Calculated properties

wurtzite ZnO with Ge on 2.08% of the cation sites and compensating vacancies on 2.08% of the cation sites, stress-free, one quasi-random Zn46GeO48 cell, uniform polarization reversal through the layered hexagonal structure by LDA (remark: not checked against measurements) -> ferroelectric switching barrier 106.1 meV per formula unit, energy of the switched state referenced to the as-built state, dopants staying on the same sites 0.0 meV per formula unit, Ps along c (ΔP/2) 87.9 μC/cm²
wurtzite gallium mononitride, Zn(Ga)-Mn(Ga) pair, charge 0, spin 3/2, about Cs symmetry, nucleus: Ga with 4 N at 1.93 to 2.00 Å, 3.18 Å from the atom with the most spin by HSE06 (remark: the isotropic part lacks core polarization) -> Fermi contact term for ⁶⁹Ga 18.6 MHz, Ga-69 dipolar hyperfine constant A_dip (A∥ = A_iso + 2A_dip) 0.89 MHz
titanium disilicide (TiSi2) in Fddd, #70, interstitial vanadium diffusion, cell setting with a < b < c by r2SCAN (remark: not checked against measurements) -> migration barrier in all three dimensions 0.67 eV, transition-state solution energy of V, highest saddle, vs. elemental bulk V 3.11 eV
clean β-Ga2O3(010) surface, C atom (in C2H5; bonded to 3 H and C) of reacted AlEt3 (split into C4H10Al (on Ga and O) and C2H5 (on Ga)), adsorbate coverage of 0.73 per nm² by PBEsol ΔSCF on r2SCAN+rVV10 geometries (remark: its lab check passed, but had no case like this; the surface is metastable, as it has a lower form; other products may be lower) -> binding energy Eb of the carbon 1s level with respect to the vacuum level of the surface without adsorbates (calibrated to one measured line) 290.39 eV
hexagonal La2O3 in P-3m1, N on O's site next to Zr on La's site, charge +1, spin 1/2, on the O site with 6 La at a mean 2.73 Å, about C1 symmetry, nucleus: La with 6 O at 2.35 to 2.72 Å and 1 N at 2.76 Å, 2.76 Å from the atom with the most spin by r2SCAN on HSE06 geometries (remark: this charge is never the stable one) -> Voronoi spin population of the atom -0.003 electrons
amorphous In-Ga mixed oxide with a molar In-to-Ga ratio of 3:1, O atom (bonded to 1 In and 2 Ga at 1.82 to 2.14 Å), pristine, quenched model 8 by LAK on r2SCAN geometries (remark: such values missed their lab check; a learned potential made the glass) -> ¹⁷O QCC (C_Q) 5.55 MHz
hexafluorobutadiene adsorbed on aminated monoclinic HfO2(001), with 3.8 bridging NH2 and 3.8 bridging OH per nm², associative (non-dissociative) adsorption at 0.95 nm⁻² by RPBE-D3//r2SCAN+rVV10 (remark: not checked against measurements; the surface is metastable, as it has a lower form; at best metastable, as a reacted form is lower in r2SCAN+rVV10) -> E_slab+ads − E_slab − E_ads,free -0.39 eV
cyclo[CH(O)CH2CH2CHCHCH2CH2CH]* + O* → cyclo[CCH(O)CH2CH2CHCHCH2CH2]* + OH* on Rh(100) by rev-vdW-DF2 -> breaking C-H bond distance at the TS 1.42 Å, transition-state H–O distance for the bond being formed 1.30 Å, ν_imag of the transition state (magnitude, slab frozen) 1647 1/cm, transition-state net Bader charge of the adsorbate -1.18 e, change in forward activation energy on including zero-point energy -0.11 eV
amorphous Ga-Zn mixed oxide with a molar Ga-to-Zn ratio of 1:5, O atom (neighbours Zn at 1.96 Å (which has 4 O), Zn at 1.97 Å (4 O), Zn at 2.04 Å (4 O), Zn at 2.05 Å (4 O)), no defects, quench #6, broadening = 1 eV, energy calibrated to expt. ZnO peak by r2SCAN with a full core hole (remark: not checked against measurements; a learned potential made the glass) -> X-ray absorption cross-section σ at O K-edge peak 1 of 3 1.21 Mb, maximum cross-section σ_max of O K-edge absorption peak 2 of 3 0.47 Mb, peak absorption cross section σ_peak at the oxygen K edge (3rd peak out of 3) 0.56 Mb
amorphous GeSe2, one NH3 molecule, at one cell's lowest site, centred 2.79 Å from the nearest atom of the undisturbed glass, closest contact N to Ge 1.99 Å by PBE0-D3(BJ) on r2SCAN+rVV10 geometries (remark: not checked against measurements; a learned potential made the glass; bonds of the glass change) -> ΔE_sol (free gas → dissolved state, negative if exothermic) -1.22 eV
initially bare monoclinic WO3(001), after adsorbing 2.8 HCl per nm², reaction HCl(g) → HCl(surface, split or whole), 1.08 nm² cell by rev-vdW-DF2//r2SCAN+rVV10 (remark: not checked against measurements) -> mean energy change of the reaction on going from zero to this coverage -0.75 eV, coverage-averaged reaction energy, 1.8 nm⁻² → this coverage -0.74 eV
MoO2F2(ads) → MoOF2(ads) + O(ads) on Mo(110) at an Al precoverage of 14.3 nm⁻², slab area 1.12 × 10⁻¹⁴ cm² per cell by harmonic transition-state theory on rev-vdW-DF2 (remark: this method missed its lab check on clean surfaces' barriers; an adsorbed state may be short-lived; it may split as it lands; may be too fast, as any rise to the separated fragments isn't counted) -> log10 of the rate constant of the forward reaction in s⁻¹ at 200 °C 8.6, log10 of the rate constant of the forward reaction in s⁻¹ at 300 °C 9.3, log10 of the rate constant of the forward reaction in s⁻¹ at 400 °C 9.8